{"compound": "(01-18) MoLiN2 surface", "space_group": "R3m", "method": "DFT (r2SCAN)", "surface energy [J/m2]": 0.92}
{"compound": "Cs10NbAsS8Cl4", "space_group": "Imm2", "system": "(100) surface", "method": "DFT (r2SCAN)", "surface energy [J/m2]": 0.23}
{"compound": "LiAgGa2Te4", "space_group": "I-4", "system": "(110) surface", "method": "r²SCAN+rVV10", "surface energy [J/m2]": 0.42}
{"compound": "Ti2Ni3Si", "space_group": "P63/mmc", "system": "(20-21) surface, no spin", "method": "DFT-PBEsol", "surface energy [J/m2]": 2.54}
{"compound": "(111) AuTlBr4 surface", "space_group": "C2/c", "method": "r²SCAN+rVV10", "surface energy [J/m2]": 0.17}
{"compound": "(001) FeRe2Si surface", "space_group": "Imm2", "method": "DFT (r2SCAN)", "surface energy [J/m2]": 2.54}
{"compound": "(312) Cu2AgAsTe4 surface", "space_group": "I-42m", "method": "r²SCAN+rVV10", "surface energy [J/m2]": 0.44}
{"compound": "β-Zn2V2O7", "space_group": "C2/m", "system": "(111) surface", "method": "r²SCAN+rVV10", "surface energy [J/m2]": 0.84}